Computed values

Within HSE06-D3(BJ)//r2SCAN+rVV10, the ligand transfer F* + Al(CH3)3 → CH3* + AlF(CH3)2, which hands CH3 to a top Y atom (originally bonded to 8 F) on YF3(010) surface (surface area of 1.66 nm² per cell) (remark: not checked against measurements) is found to have an adsorption energy of the reactant in the initial state, negative when bound of -1.23 eV, a ΔE_r from isolated reactants to desorbed products of 0.77 eV, an energy of the adsorbed product state with respect to the separated reactants of -1.08 eV and a desorption energy of the gaseous reaction product of 1.85 eV.
Within PBE0-D3(BJ)//ωB97X-D3(BJ), the gas-phase dissociative electron attachment e⁻ + ZnEt(OEt) → Zn(OEt) + C2H5⁻ (remark: not checked against measurements) is found to have a thermodynamic threshold energy at 0 K of 3.22 eV.
Carbon at a substitutional site neighboring antimony at a substitutional site in c-elemental silicon (defect charge 0, electron spin 1/2, point symmetry close to C_3v) was studied in DD-PBE0 on HSE06 geometries, where its spin population summed over all C atoms equals 0.26 electrons, its spin population summed over all Sb atoms equals 0.13 electrons and its spin population summed over all Si atoms equals 0.61 electrons.
A Ga atom (bonded to 4 O; 2.40 Å from the defect) at interstitial H (charge -1; as a hydroxyl; nearest metals Ga at 2.4 Å, In at 2.4 Å, Zn at 2.4 Å, In at 2.7 Å and Ga at 3.4 Å) in a-InGaZnO4 model prepared by cooling at 3 K/ps was studied in LAK on r2SCAN geometries (remark: such values missed their lab check; a learned potential made the glass; metals trap two of the electrons, and in HSE06 such forms are almost never as stable as charge +1; includes a lasting rearrangement of the glass), where its gallium-71 quadrupolar coupling C_Q equals -24.2 MHz.
N2(ads) on a-HfO2, OH site density 6.7 /nm² (molecular adsorption, coverage 0.84 nm⁻²) was studied in r2SCAN+rVV10 (remark: one small patch, and a learned potential made the glass), where its Bader charge on the adsorbate (net, positive for electron loss) equals -0.02 e and its adsorbate-induced shift of the vacuum level equals -0.06 eV.
Within RPBE on r2SCAN geometries, indium on the tungsten sublattice at the γ_us configuration for (110) slip by 1/2[1-11] in wolfram (W) (Im-3m) (remark: not checked against measurements) is found to have an E_seg at the site nearest the fault plane, negative for binding of -0.826 eV.
An In atom (bonded to 5 O at 2.05 to 2.20 Å; 5.2 Å into the amorphous In3GaZn2O8 from the interface) in a stack of bilayer of a-HfO2 on top of a-In3GaZn2O8 was studied in HSE06 (remark: one small model of the interface), where its In IAO charge (ground state) equals 1.22 e.
SrHg2Sn2 (C2/m) (crystal structure from r²SCAN, cell edges b, c, a in order of increasing length) was studied in r2SCAN, where its ρλ (constant λ, from direction-averaged σ) equals 41.6 ×10⁻¹⁶ Ω m².